First-principles data

Formula & Symmetry & System & Method & Remark & Result \\
\hline
gas-phase dissociative ionization e⁻ + MoMe(CO)2 → MoMe(CO) + CO⁺ + 2 e⁻ & - & - & CCSD(T)//ωB97X-D3(BJ) & not checked against measurements; some of this molecule's thresholds have a large triples correction & E_th (thermochemical, 0 K) 15.66 eV \\
free-standing (100) slab of antipolar orthorhombic (Pbca) Hf₀.₅Zr₀.₅O₂ with 6 cation layers & - & indexed on a 10.0 × 5.2 × 5.1 Å cell, Hf and Zr in alternate planes, with 3 H2O taken up on each face per 27 Å² cell & r2SCAN+rVV10 & not checked against measurements; some molecules are loosely bound and turn easily; sensitive to the arrangement of H & mean Bader charge of the cations in cation layer 1 from the higher-vacuum-level face 2.68 e; mean Bader charge of the cations in cation layer 2 from the higher-vacuum-level face 2.67 e; mean Bader charge of the cations in cation layer 3 from the higher-vacuum-level face 2.67 e; mean Bader charge of the cations in cation layer 4 from the higher-vacuum-level face 2.67 e; mean Bader charge of the cations in cation layer 5 from the higher-vacuum-level face 2.67 e; mean Bader charge of the cations in cation layer 6 from the higher-vacuum-level face 2.68 e \\
NiSi & Pnma & random distribution of interstitial carbon, 12.0 per 100 lattice sites, begun on the site that a learned potential chose, atoms at rest, averaged over directions & r2SCAN + Kubo-Greenwood on PBEsol geometries & not checked against measurements; the interstitials may not be on their most stable site; another site could change it twofold or more; the lattice partly rebuilt itself on relaxing; a cell changed shape, which a film might not allow & ρ_0 209 μΩ cm; concentration-normalised residual resistivity of the defects 17 μΩ cm per % of sites \\
Ge–Pd pair (neutral atoms, isolated) & - & lowest electronic state found, classical scattering by the repulsive part of the potential, by centre-of-mass energy & scalar-relativistic CCSD(T) & not checked against measurements & momentum transfer cross-section σ_mt at a collision energy of 100 eV 4.35 Å²; momentum transfer cross-section σ_mt at a collision energy of 300 eV 2.83 Å² \\
ZnInGaO4 & R3m & Si on Ga's site, ordered model, charge +1, no free-carrier scattering, averaged over directions & HSE06 (partly with r2SCAN force constants) + T-matrix and Boltzmann transport & the same calculation in r2SCAN missed its lab check on dopants that give free carriers; the defect's scattering is probably a little low; the real, disordered material conducts heat much less well & defect concentration n_d that lowers κ_L by 10% at 300 K 2.1e+20 cm⁻³ \\
cubic diamond (C) & - & substitutional Sr, charge -1, 1 unpaired electron, no free-carrier scattering, 1e20 defects/cm³ & r2SCAN + T-matrix and Boltzmann transport & this method missed its lab check on dopants that give free carriers; leaves out scattering by the defect's spin or reorientation; its structure depends on the supercell's size & mean phonon-defect scattering rate at 4 THz (force-constant perturbation only) 15 ns⁻¹; mean phonon-defect scattering rate at 6 THz (force-constant perturbation only) 440 ns⁻¹; mean phonon-defect scattering rate at 8 THz (force-constant perturbation only) 290 ns⁻¹; mean phonon-defect scattering rate at 12 THz (force-constant perturbation only) 190 ns⁻¹; mean phonon-defect scattering rate at 16 THz (force-constant perturbation only) 170 ns⁻¹; mean phonon-defect scattering rate at 24 THz (force-constant perturbation only) 140 ns⁻¹ \\
O vacancy with added N near the interface of SiO2 on Si3N4 & - & 0.2 Å into the amorphous Si3N4 from interface 1 & HSE06 & one site in one model; one charge is only metastable; the glass itself may hold the carrier; this method missed its lab check & (+1/0) charge transition level above the a-Si₃N₄ VBM -0.37 eV \\
interstitial F in amorphous In-Ga-Zn-O with an In:Ga:Zn atomic ratio of 4:1:1 & - & at a site where it rests at charge -1 as a fluoride ion, with F bonded to In at 2.20 Å, In at 2.26 Å, Fermi level at the conduction band minimum, against ½F2 & r2SCAN & a learned potential made the glass; not checked against measurements; one site in one model; includes a lasting rearrangement of the glass & defect formation energy E^f[X^q] for q = -1 -2.98 eV \\
O vacancy near the amorphous HfO₂/amorphous InGaZnO₄ interface & - & 5.1 Å into the amorphous InGaZnO4 from interface 1, at a site bonded to 2 Ga + 1 In + 1 Zn & HISS & one site in one model; one charge is only metastable; the defect moves or rebonds away from this site; not converged with the cell's size; a lower structure may be missing; the same calculation in HSE06 missed its lab check & (+2/+1) charge transition level above the a-InGaZnO₄ VBM 5.16 eV \\
N₂/(2×1)-O/Mo(110) with half a monolayer of threefold-site O & - & coverage 0.89 per nm², intact & r2SCAN+rVV10 & not checked against measurements & adsorption energy E_ads (negative = exothermic) -0.36 eV \\
gas-phase reaction BiH2I → BiH + HI & - & - & transition-state theory on ωB97M(2)//ωB97M-V & not checked against measurements; the products need a change of spin & log10 k∞ (s⁻¹) at 200 °C -1.7; log10 k∞ (s⁻¹) at 300 °C 1.0; log10 k∞ (s⁻¹) at 400 °C 3.0 \\
gaseous NbO(OH)3 & - & name: trihydroxooxoniobium & ωB97X-D3(BJ) & - & center-to-ligand d_min(Nb–O) 1.694 Å; longest Nb–O distance from the central atom to a ligand 1.904 Å; minimum bond angle θ(O–Nb–O) 109 deg; largest angle subtended at Nb by two O atoms 110 deg \\
boron and lutetium co-doped zinc blende AlN, 8.33 at.% B and 8.33 at.% Lu on the cation sublattice & - & stress-free, one quasi-random Al40B4Lu4N48 cell & r2SCAN & not checked against measurements & unit-cell parameter a 4.373 Å \\
amorphous ternary oxide containing indium and gallium in a mole ratio of 1 to 2 & - & O atom (bonded to 1 In and 2 Ga; 3.18 Å from the defect) at an O vacancy (charge +2; the missing O was bonded to 4 Ga; nearest metals Ga at 2.1 Å, Ga at 2.1 Å, Ga at 2.1 Å, Ga at 2.2 Å and Ga at 3.3 Å) & r2SCAN & such values missed their lab check; a learned potential made the glass & ¹⁷O quadrupole coupling C_Q (eQV_zz/h) 5.74 MHz; quadrupolar asymmetry 0.13 \\
bare TiN(100) & - & reaction MoO2Cl2 → MoO2Cl2* (between the inhibitors) at a full inhibitor layer of 1-hexyne (bound by BuCCH → C6H9* + ½ H2; 5.6 per nm²), less one molecule per cell,, 1.78 nm² cell & rev-vdW-DF2//r2SCAN+rVV10 & not checked against measurements & ΔE_r for forming the adsorbed products from the non-interacting reactants -3.97 eV \\
polar orthorhombic (Pca21) Hf0.5Zr0.5O2 with Ge on 6.25% of the cation sites & - & (111) film at 0% biaxial strain, one quasi-random Hf15Zr15Ge2O64 cell, lowest unconstrained path found for polarization reversal in 32 formula units & LDA & not checked against measurements; the saddle is unconfirmed & transition-state energy for polarization switching, relative to the initial polar state 17.5 meV per formula unit \\
amorphous ternary oxide containing gallium and zinc in a mole ratio of 1 to 5 & - & Zn atom (bonded to 4 O; 3.52 Å from the defect) at an O vacancy (charge 0; the missing O was bonded to 4 Zn; nearest metals Zn at 1.5 Å, Zn at 1.7 Å, Zn at 2.0 Å, Zn at 2.1 Å and Zn at 2.8 Å) & LAK on r2SCAN geometries & such values missed their lab check; a learned potential made the glass & C_Q (e²qQ/h) of ⁶⁷Zn -17.8 MHz \\
appearance of O⁺ from gaseous CoO₂ under electron impact (co-products: CoO + 2 e⁻) & - & - & PBE0-D3(BJ)//ωB97X-D3(BJ) & not checked against measurements; a ground state's spin is unsure & E_th (thermochemical, 0 K) 17.33 eV \\
Hf(OH)₃-OSi(OH)₃ dissolved in water & - & before any attack on the bond shown by the dash & ωB97M-V/SMD//B3LYP-D4 & - & Hf-O Wiberg bond order (bond to the leaving group) 0.79; IAO partial charge of the central Hf 1.90 e; partial charge on the leaving oxygen from intrinsic atomic orbital analysis -0.96 e; orbital energy of the HOMO -11.060 eV; lowest virtual orbital energy ε_L (possibly a diffuse state) 0.476 eV \\
polar orthorhombic (Pca21) ZrO2 with Ga on 6.25% of the cation sites and compensating vacancies on 1.56% of the O sites & - & (111) film at 0% biaxial strain, one quasi-random Zr30Ga2O63 cell, single domain, axis 1 the long one and 3 along the polarization as counted from fluorite & PBEsol & not checked against measurements & d33,f (clamped film, out-of-plane) -3.44 pm/V \\
the gas-phase dissociative ionization e⁻ + MgCp(NCO) → MgCp⁺ + NCO + 2 e⁻ & - & - & r2SCAN-D4//ωB97X-D3(BJ) & not checked against measurements & E_th (thermochemical, 0 K) 11.32 eV \\
the gas-phase insertion AlF3 + SiF2 → Al(SiF3)F2 & - & - & collision theory for hard spheres 5 Å across & not checked against measurements; no saddle was found, and the real rate may be far lower; may be far slower at low pressure & log10 of the upper-bound bimolecular rate constant in cm³/(molecule·s) at 100 °C (high-pressure limit) -9.4; log10 of the upper-bound bimolecular rate constant in cm³/(molecule·s) at 200 °C (high-pressure limit) -9.4; log10 of the upper-bound bimolecular rate constant in cm³/(molecule·s) at 300 °C (high-pressure limit) -9.3; log10 of the upper-bound bimolecular rate constant in cm³/(molecule·s) at 400 °C (high-pressure limit) -9.3 \\
decomposition of adsorbed Co(CH₂CHCH)(CO)₃ to adsorbed Co(CO)₃ and adsorbed CH₂CHCH on the Co(0001) surface & - & - & harmonic transition-state theory on rev-vdW-DF2 & this method missed its lab check on barriers; a ligand is bound by another atom than usual; the saddle is mainly another motion than the bond's breaking & common logarithm of the rate constant of the back reaction in s⁻¹ per site, at 300 °C and unit coverages 9.0 \\
CuAu-I ordered In₀.₅Ga₀.₅As & P4̄m2 & interstitial H atom, In and Ga in alternate (001) planes (the real alloy is mostly random), charge +1, Cs symmetry, local vibrational mode: the highest of 3, mainly a stretch of As-H & r2SCAN & - & KE(defect H)/KE(mode) 0.99; inclination to the c axis of the motion of the hydrogen atom in the defect 52 deg \\
wurtzite ZnO co-doped with Na (8.33% of cation sites) and In (8.33% of cation sites) & - & stress-free, one quasi-random Zn40Na4In4O48 cell & PBEsol & not checked against measurements & unit-cell parameter a 3.291 Å; c-axis lattice constant 5.246 Å \\
a-TiO₂ slab with 4.1 surface OH per nm² & - & tricarbonyl(trimethylenemethane)ruthenium adsorbed on a full inhibitor layer of pyridine (bound by pyridine + H* → C5H6N*; 1.4 per nm²), less one molecule per cell,, 1.46 nm² cell, gas at 10 Pa & transition-state theory on rev-vdW-DF2//r2SCAN+rVV10 & not checked against measurements; one patch of a glass that a learned potential made; with estimated vibrations & log10(equilibrium coverage) of the molecularly adsorbed species at 250 °C, as a fraction of sites and with reactions neglected -9.1 \\
CsCl-type AlIr & - & r2SCAN structure & r2SCAN + Boltzmann transport with a constant relaxation time & this method missed its lab check on Hall coefficients for a constant mean free path; the mean Hall coefficient's sign depends on the scattering that is assumed & normal Hall coefficient at 295 K (low field, negative for n-type conduction) 0.379 ×10⁻¹⁰ m³/C \\
interstitial O in amorphous In-Ga-Zn-O with an In:Ga:Zn atomic ratio of 1:3:6 & - & at a site where it rests at charge 0 as a peroxide ion, with O bonded to Ga at 1.92 Å, Zn at 2.13 Å, Zn at 2.19 Å, and O bonded to Zn at 2.08 Å, Ga at 2.08 Å & HSE06 & a learned potential made the glass; not checked against measurements, and a related check on crystals missed; a single hole may be bound too weakly; one site in one model; includes a lasting rearrangement of the glass; a lower form of another sort isn't counted & U_eff -0.98 eV \\
solid Mo(C11H19N2)O2Cl (C11H19N2 has SMILES CC(C)(C)c1cc(C(C)(C)C)[n-]n1) & - & molecular crystal, space group Cc, 4 formula units per primitive cell & rev-vdW-DF2 & - & calculated density 1.567 g/cc; lattice constant along the unique axis 10.215 Å \\
initially bare Al(110), after adsorbing 8.9 N per nm² & - & reaction NH3(g) → N(surface) + 3/2 H2(g), 0.90 nm² cell & r2SCAN+rVV10 & this method missed its lab check; a rebuilt layer, which a real surface needn't reach & integral reaction energy at this coverage, averaged from zero coverage -1.01 eV \\
α-ZrSi & Pnma & axes b < c < a & r2SCAN + Boltzmann transport with electron-phonon scattering & this method missed its lab check & ρ_ph along the a axis at 295 K 19.6 μΩ cm; phonon-limited electrical resistivity along b at 295 K 20.1 μΩ cm; phonon-limited electrical resistivity along c at 295 K 18.7 μΩ cm; phonon-limited electrical resistivity at 295 K from the direction-averaged conductivity 19.4 μΩ cm; EMFP at 295 K (ρλ product / phonon-limited resistivity) 15.9 nm \\
an isolated pair of neutral Fe and Bi atoms & - & lowest electronic state found & scalar-relativistic r2SCAN & - & energy separation of the two lowest-lying electronic configurations found at an internuclear distance of 2 Å 0.02 eV; energy separation of the two lowest-lying electronic configurations found at an internuclear distance of 2.2 Å 0.09 eV; energy separation of the two lowest-lying electronic configurations found at an internuclear distance of 2.4 Å 0.09 eV \\